DFT results

single Cr adatom on a free-standing pristine 1T-ZrS2 monolayer, adsorbed state, 48-atom supercell of the sheet by HSE06+rVV10 on r²SCAN+rVV10 geometries => highest filled level relative to the vacuum (on the atom's side) -5.17 eV, lowest empty level relative to the vacuum (on the atom's side) -4.84 eV
the gas-phase dissociative electron attachment e⁻ + InEtCl → InEt⁻ + Cl by r²SCAN-D4//ωB97X-D3(BJ) (remark: not checked against measurements) => thermochemical threshold energy at 0 K 2.77 eV
(0001) graphite surface, one impact of a neutral 14 eV Ar atom, angle to normal: 60°, impact parameters: 1.79 Å and 1.37 Å (two top-layer C atoms), slab temperature: 0 K, depth origin: topmost host atom, positive downward by r²SCAN molecular dynamics (remark: one trajectory, not a mean) => gain in potential energy (at 51.3 fs) 2.64 eV, gain in potential energy (at 70.5 fs) 2.64 eV, gain in potential energy (at 89.7 fs) 2.58 eV, gain in potential energy (at 118.4 fs) 2.53 eV, gain in potential energy (at 137.6 fs) 2.11 eV, gain in potential energy (at 179 fs) 1.25 eV
amorphous Si2N2O substrate exposing 1.7 NH2, 3.4 OH and 3.4 NH sites per square nanometer, tetrakis(ethylmethylamido)hafnium adsorbed, slab cell with a surface area of 1.18 nm² by rev-vdW-DF2//r²SCAN+rVV10 (remark: not checked against measurements; crowded by its periodic images; one patch of a glass that a learned potential made; the slab has a lower form) => molecular adsorption energy (negative if bound) -1.14 eV